AM05 run on Ga3InAs2Sb2 (P3m1, trigonal) finished: volume = 27.6 Å³ per atom
LDA run on RuTiSr2O6 (P4/mmm, tetragonal) finished: density of states within about 0.2 eV of the Fermi level = 0.352 states/eV per atom
r2SCAN run on bcc titanium finished: density of states within about 0.2 eV of the Fermi level = 2.205 states/eV per atom, mean Fermi velocity = 2.967 10⁵ m/s
HSEsol run on NaBiCl4, sheet finished: ionization energy = 8.23 eV
PET-OMat-S (machine-learned potential) run on SnHfSe2Te2, 2D sheet, uniaxial strain εyy = +1%, y in-plane and ⊥ shortest lattice vector finished: energy relative to the unstrained cell = 0.337 meV/atom, uniaxial stress, positive in tension = 0.220 N/m
LDA run on TaWS3Se (P3m1) finished: volume = 18.2 Å³ per atom
PBEsol+D3(BJ) run on In2AlBP4 (Cm) finished: theoretical band gap = 0.26 eV
r2SCAN run on Cu5Ni2 (R-3m, rhombohedral), (0001)-plane biaxial strain: +1.2% finished: density of states within about 0.2 eV of the Fermi level = 0.518 states/eV per atom
PBEsol run on Ba3Pb3Nb4S16 (C2/m) finished: volume = 27.2 Å³ per atom
PBE+D3(BJ) run on CuMgP (Pnma, orthorhombic), +5.4% shear deformation between [001] and [010] (remark: doubtful: the gap is so narrow that the bands may be crossed or inverted) finished: theoretical band gap = 0.04 eV
PBE+D3 run on Zn2CdMgTe4 (Pm, monoclinic), (001)-plane biaxial strain: -0.75% finished: electron effective mass = 0.10 electron masses
MACE-MPA-0 (machine-learned potential) run on Ti8Si5Ge3 (C2/m) (remark: doubtful) finished: volume = 15.2 Å³ per atom
r2SCAN run on InTaScAs (Pmmn, orthorhombic) finished: density of states within about 0.2 eV of the Fermi level = 0.443 states/eV per atom
revPBE+D3(BJ) run on TlAsI4 (Cmmm, orthorhombic) finished: hole mass (harmonic mean over directions) = 0.296 m_e
r2SCAN run on InCu2ScO4 (P-3m1, trigonal) finished: electron effective mass = 0.52 electron masses
PBEsol run on Co5RuTaCu (Pmm2, orthorhombic), at the lattice parameters of TiTaRuCo5 finished: mean distance to the nearest neighbour = 2.497 Å, mean distance from the Cu site to its 12 nearest neighbours = 2.516 Å